crystal & space group & case & method & result \\
\hline
(111)-oriented FeSi-type GeRu surface & - & outermost layer Ge, subsurface Ru, from the bulk band edges & r²SCAN & VBM depth below vacuum 4.56 eV \\
zinc-blende indium(III) phosphide & - & cadmium atom occupying an indium lattice site adjacent to a cadmium atom occupying an indium lattice site (Cd_In–Cd_In) & r²SCAN & (1−/2−) thermodynamic transition level above the valence band edge 0.28 eV \\
BaSi (barium monosilicide) & Cmcm, orthorhombic & neutral barium-site vacancy (V_Ba), Ba-rich & r²SCAN & formation enthalpy 1.99 eV \\
(11-21)-oriented Ba3N2O12Si6 surface & P-3, trigonal & outermost layer N, subsurface SiO, from the bulk band edges & HSE06 & VBM depth below vacuum 7.60 eV \\